DFT results

| Compound | Space group | System | Functional | Remark | Result |
|---|---|---|---|---|---|
| uncovered (0001) surface of beta-phase Si₃N₄ | - | etch step CH2F2(g) → CH2F (on 1 N) + F (on 1 Si) (CH2F2 breaking its C-F bond), simulation box with 1.50 nm² in-plane area | r2SCAN+rVV10 | the surface is metastable, as it has a lower form; so low a frequency is only rough | lower bound on the imaginary frequency of the transition state 100 cm^-1 |
| Al-terminated CsCl-type NiAl(100) under a thin melt-quenched TaN layer | - | layer coverage 44 nm⁻², mean over 2 configurations, surface supercell area 131 Å² | PBEsol + Boltzmann transport | the same calculation in r2SCAN missed its lab check on pure metals; a learned potential made the layer | complement of the specularity parameter, 1 - p (0 for specular scattering) 0.768; dρ/d(1/t) per surface in the thick-film limit 8.80 μΩ cm nm |
| quartz (SiO₂) | P3₂21 | Be(Si), charge -1, spin 1/2, about C1 symmetry, nucleus: O with 2 Si at 1.61 to 1.63 Å, 4.8 Å from the atom with the most spin | HSE06 | - | PAW-sphere p spin population of the atom 0.018 electrons |
| clean Si(001)-2×1 with +1.5% in-plane biaxial strain | - | reaction SiHCl3(g) → SiHCl2* + Cl* (dissociative adsorption; the two halves go to the two atoms of one dimer) at whichever two nearby dimer atoms give the lowest path (bare Si and bare Si), slab model with a 2.44 nm² lateral cell | RPBE//r2SCAN+rVV10 | r2SCAN+rVV10 missed its lab check on barriers; a barrierless path may exist | ΔE‡ (from the adsorbed state) 0.22 eV; transition state energy with respect to the isolated reactants 0.36 eV; energy barrier of the reverse step 1.94 eV; Ea,overall (largest energy increase from any state to a later one) 0.36 eV |
| ZnInGaO₄ | R3m | N(O), substitutional site 3a, coordination number 3 with Ga ligands, mean bond length at the site 1.91 Å | DD-RSH-CAM | not converged with the cell's size; the host's gap may be too wide; this method missed its lab check | ε(+1/0) − Ev 1.05 eV; Ec − ε(+1/0) 3.42 eV |
| gas-phase reaction SnCl3(OMe) → SnHCl3 + HCHO | - | - | PBE0-D3(BJ) | not checked against measurements | enthalpy of reaction at 298 K 108.7 kJ mol⁻¹; reaction entropy ΔSr (298 K, 1 bar) 145 J/(mol K) |
| Al2O3 on In-terminated InAs(001) | - | In atom (bonded to 3 O at 2.14 to 2.25 Å and 2 As at 2.66 to 2.91 Å; at the interface) in a stack | HSE06 | one small model of the interface | ground-state In partial charge from intrinsic atomic orbitals 0.91 e |
| CH₃O* → CH₃* + O* on Rh(211) | - | - | r2SCAN+rVV10//rev-vdW-DF2 | not checked against measurements; the slab's lower magnetic state isn't used | ΔE_rxn (species adsorbed separately) -0.32 eV |
| RP Ba₄Zr₃O₁₀ | - | stress-free, space group Cmce, the ideal Ruddlesden-Popper cell's axes a ≤ b | LDA | this method missed its lab check; its symmetry isn't settled; one mode may be slightly unstable | unit-cell edge length a 4.150 angstrom; unit cell parameter b 4.150 angstrom; unit-cell dimension c 29.730 angstrom; volume per formula unit 256.06 Å3 |
| 4H-SiC | P63mc | Ti on Si's site next to a vacancy of Si, 4H polytype, charge -3, spin 1/2, on the hexagonal site of Si and the quasi-cubic site of Si, about C1 symmetry, nucleus: Ti with 4 C at 1.85 to 2.19 Å, part of the defect, 4.32 Å from the atom with the most spin | HSE06 | - | atomic spin population (Voronoi partitioning) 0.006 electrons; PAW-sphere p spin population of the atom 0.001 electrons; atomic d spin population ρd (PAW sphere) 0.005 electrons |
| (2×1)-reconstructed Ge(100) surface with each dimer atom capped by a single H | - | gain peak (mostly the antisymmetric N-C stretch of CH3 bonded to N) in the infrared difference spectrum (after less before, reacting groups only, field normal to the surface, 20 cm-1 line width) of the step Ge-H* + Hf(NMe2)4 → Ge-Hf(NMe2)3* + HNMe2, computational cell 1.3 nm² in area | r2SCAN+rVV10 | not checked against measurements; this method's intensities are noisy on Si and Ge, and weak ones by twofold or more; the product may have lower forms | IR intensity gain per cell, expressed as a single line of equal peak height 16 km/mol |
| surface step SiFI₃(ads) → SiI₃(ads) + F(ads) on CsCl-structured RuSi(110) with mixed Ru/Si termination | - | - | RPBE//rev-vdW-DF2 | only an estimate, as no saddle converged; further bonds break past the saddle | apparent activation energy relative to the gas-phase reactant 1.19 eV |
| yttrium-doped wurtzite GaN (8.33% of cation sites) | - | (0001) film, in-plane biaxial strain -1%, a single quasi-random Ga₄₄Y₄N₄₈ configuration | r2SCAN | the same calculation in r2SCAN+rVV10 missed its lab check | εxx^∞ (x ⊥ c) 5.51; ε∞ (E ∥ c) 5.72 |
| aqueous conversion of [Ba(H2O)9]²⁺ (capped square antiprismatic, singlet) to [Ba(H2O)8]²⁺ (square antiprismatic, singlet) | - | balancing H2O in the liquid state | PBE0-D3(BJ)/SMD//B3LYP-D4 with no outer waters | not checked against measurements | ΔG°(25 °C) -6.4 kJ mol⁻¹ |
| non-crystalline Ga-Zn oxide of metal composition Ga:Zn = 1:2 | - | O atom (bonded to 1 Ga and 2 Zn at 1.83 to 1.97 Å), defect-free quenched configuration #1 | r2SCAN with semicore states | such values missed their lab check; a learned potential made the glass | ¹⁷O quadrupolar coupling constant C_Q 3.77 MHz |
| amorphous In-Ga-Zn-O (In:Ga:Zn = 5:1:6) | - | Zn atom (bonded to 5 O; 3.16 Å from the defect) at interstitial H (charge -1; as H on metal; nearest metals Zn at 1.7 Å, In at 2.0 Å, In at 2.8 Å, In at 3.0 Å and Zn at 3.1 Å) | HSE06 on r2SCAN geometries | such values missed their lab check; a learned potential made the glass; usually not the lowest form at this charge | ⁶⁷Zn quadrupole coupling C_Q (eQV_zz/h) -15.7 MHz |
| isolated neutral Ag–Cd atom pair | - | pair energy minus the sum of the isolated-atom energies, lowest state found | scalar-relativistic PBE0 | not checked against measurements | interaction potential at an internuclear distance of 1.4 Å 47.66 eV; interaction potential at an internuclear distance of 1.5 Å 30.79 eV; interaction potential at an internuclear distance of 1.6 Å 19.77 eV; interaction potential at an internuclear distance of 1.8 Å 7.878 eV; interaction potential at an internuclear distance of 2 Å 2.811 eV; interaction potential at an internuclear distance of 2.2 Å 0.694 eV |
| monoclinic ZrO2 | P21/c | Ir on Zr's site, in its lowest form at each charge | HSE06 | the spin is unsure; the supercell may bias an open shell's anisotropy; not checked against measurements | min eig(Pij), elastic dipole tensor, q = +1, EF − E_VBM = 0 (positive for expansion) -11.3 eV; P2 (principal elastic dipole components ordered P1 ≤ P2 ≤ P3, positive = expansive), q = +1, EF = E_VBM -1.5 eV; P_max(q = +1, EF = E_VBM), largest eigenvalue of the elastic dipole tensor (positive = expansion) 6.1 eV |
| trigonal LiNbO₃ | - | Cuᵢ | DD-RSH-CAM | - | dNN(Cu–O) at q = +5 1.90 angstrom |
| amorphous Al₂O₃ film surface with an areal OH density of 7.2/nm² | - | reaction Mo(CO)6 → Mo(CO)5* + CO at a full inhibitor layer of methanethiol (bound by MeSH + OH* → CH3S* + H2O; 4.5 per nm²), less one molecule per cell,, 1.11 nm² of surface per supercell | ωB97M-V//r2SCAN+rVV10 | not checked against measurements; from a constrained structure, not a true saddle; one patch of a glass that a learned potential made; the slab has a lower form | TS energy relative to separated reactants 1.58 eV; barrier height measured from the adsorbed state 2.36 eV |
| amorphous hydrogenated silicon nitride (SiN:H) with 20 atomic percent hydrogen (simulation cell Si₄₄N₆₂H₂₆) | - | reaction Si-H + H2O → Si-OH + H2 of one molecule with one Si-H bond, one typical 1.48 Å bond, first coordination shell of the target Si: 1 × H at 1.48 Å and 3 × N at 1.73, 1.74, 1.81 Å, leaving H 1-fold coordinated by Si | rev-vdW-DF2 on r2SCAN+rVV10 geometries | the same calculation in r2SCAN+rVV10 missed its lab check on reaction energies; the glass is a bond-switching model | final-state energy relative to the free reactant molecule and pristine glass (by-product in the gas phase, negative if exoergic) -0.94 eV |
| Ti₂N | P4₂/mnm | vacancy-mediated migration of nickel, substituting for Ti, as a complex with a vacant Ti site | PBEsol on r2SCAN geometries | not checked against measurements; activation energies built on it missed their lab check | migration energy for three-dimensional diffusion 2.36 eV; peak energy of the highest impurity–vacancy exchange step, measured from the most strongly bound impurity–vacancy pair 1.48 eV |
| hydroxylated m-HfO₂(1̄11) (2.3 terminal OH nm⁻², 2.3 bridging OH nm⁻²) | - | reaction O-H* + (O)2Hf(C5H5)(NMe2)* → (O)3Hf(C5H5)* + HNMe2 (later ligand exchange; following O-H* + HfCp(NMe2)3 → O-Hf(C5H5)(NMe2)2* + HNMe2 and then O-H* + O-Hf(C5H5)(NMe2)2* → (O)2Hf(C5H5)(NMe2)* + HNMe2; the grafted Hf is bonded to three O of the surface), slab model with a 1.31 nm² lateral cell | r2SCAN+rVV10 | - | Bader atomic charge Q(O) of the reacting atom in the transition-state structure -1.29 e; Bader atomic charge Q(H) of the reacting atom in the transition-state structure 0.56 e; Bader atomic charge Q(N) of the reacting atom in the transition-state structure -1.21 e |
| first transition state in the aqueous cleavage of the Si-H bond of SiH2(SiH3)-H (a cluster model of silicon) by F⁻ | - | 3 further explicit waters, etchant at 1 mol/L, associative path; at this point: Si-F forms | B3LYP-D4/C-PCM | - | silicon–hydrogen separation along the bond to the leaving group 1.486 angstrom; imaginary frequency magnitude 86 cm^-1; forming Si–F bond distance 2.128 angstrom; angle θ between the incipient bond and the bond to the leaving group (LG) 82 degrees |